1. CrRu6Ga5 in Immm: r2SCAN plasma frequency 4.33 eV, rms Fermi velocity 3.67 ×10⁵ m/s, resistivity times mean free path 11.0 ×10⁻¹⁶ Ω m², lowest plasma frequency 3.69 eV, highest plasma frequency 4.80 eV, resistivity times mean free path along best axis 9.45 ×10⁻¹⁶ Ω m²
2. Ce2WC2 in P42/mnm: r2SCAN plasma frequency 1.15 eV, rms Fermi velocity 0.95 ×10⁵ m/s, resistivity times mean free path 38.5 ×10⁻¹⁶ Ω m², lowest plasma frequency 0.62 eV, highest plasma frequency 1.34 eV, resistivity times mean free path along best axis 28.9 ×10⁻¹⁶ Ω m²
3. Nb3V8Sn in P3m1: r2SCAN plasma frequency 2.50 eV, rms Fermi velocity 2.13 ×10⁵ m/s, resistivity times mean free path 17.9 ×10⁻¹⁶ Ω m², lowest plasma frequency 1.45 eV, highest plasma frequency 2.88 eV, resistivity times mean free path along best axis 13.9 ×10⁻¹⁶ Ω m²
4. Ca2CoSi in Fmm2: r2SCAN+rVV10 plasma frequency 2.80 eV, rms Fermi velocity 3.23 ×10⁵ m/s, resistivity times mean free path 22.3 ×10⁻¹⁶ Ω m², lowest plasma frequency 1.29 eV, highest plasma frequency 3.56 eV, resistivity times mean free path along best axis 14.2 ×10⁻¹⁶ Ω m²
5. MgTa3Fe8 in P3m1: r2SCAN plasma frequency 2.71 eV, rms Fermi velocity 2.35 ×10⁵ m/s, resistivity times mean free path 16.9 ×10⁻¹⁶ Ω m², spin polarisation of current 19 %
6. Ni4InSi in Pmc21: r2SCAN plasma frequency 2.83 eV, rms Fermi velocity 3.36 ×10⁵ m/s, resistivity times mean free path 22.0 ×10⁻¹⁶ Ω m², lowest plasma frequency 2.29 eV, highest plasma frequency 3.58 eV, resistivity times mean free path along best axis 14.2 ×10⁻¹⁶ Ω m²
7. BaTbMn2O6 in Cmmm: r2SCAN+U plasma frequency 3.16 eV, rms Fermi velocity 6.03 ×10⁵ m/s, resistivity times mean free path 31.4 ×10⁻¹⁶ Ω m², lowest plasma frequency 2.77 eV, highest plasma frequency 3.53 eV, resistivity times mean free path along best axis 28.8 ×10⁻¹⁶ Ω m²
8. Ca2Au4Zn3Ge in P-4m2: r2SCAN plasma frequency 4.68 eV, rms Fermi velocity 6.72 ×10⁵ m/s, resistivity times mean free path 16.3 ×10⁻¹⁶ Ω m², lowest plasma frequency 3.44 eV, highest plasma frequency 5.19 eV, resistivity times mean free path along best axis 13.2 ×10⁻¹⁶ Ω m²
9. Mg2In3Sn4 in C2/m: r2SCAN plasma frequency 5.18 eV, rms Fermi velocity 8.98 ×10⁵ m/s, resistivity times mean free path 17.6 ×10⁻¹⁶ Ω m², lowest plasma frequency 3.46 eV, highest plasma frequency 6.59 eV, resistivity times mean free path along best axis 11.6 ×10⁻¹⁶ Ω m²
10. PtAuGa2 in C2/m: r2SCAN plasma frequency 7.62 eV, rms Fermi velocity 10.8 ×10⁵ m/s, resistivity times mean free path 9.55 ×10⁻¹⁶ Ω m², lowest plasma frequency 5.22 eV, highest plasma frequency 8.62 eV, resistivity times mean free path along best axis 7.56 ×10⁻¹⁶ Ω m²
11. Ba2Zn6GaAl in C2/m: r2SCAN plasma frequency 3.61 eV, rms Fermi velocity 4.99 ×10⁵ m/s, resistivity times mean free path 20.4 ×10⁻¹⁶ Ω m², lowest plasma frequency 2.48 eV, highest plasma frequency 4.18 eV, resistivity times mean free path along best axis 15.7 ×10⁻¹⁶ Ω m²
12. SrRhPt in Imma: r2SCAN plasma frequency 4.29 eV, rms Fermi velocity 5.22 ×10⁵ m/s, resistivity times mean free path 15.2 ×10⁻¹⁶ Ω m², lowest plasma frequency 4.13 eV, highest plasma frequency 4.51 eV, resistivity times mean free path along best axis 14.2 ×10⁻¹⁶ Ω m²